DFT-PBEsol run on In2AlGaSe4 in P1 finished: mean distance from Ga to its 4 nearest neighbours = 2.430 Å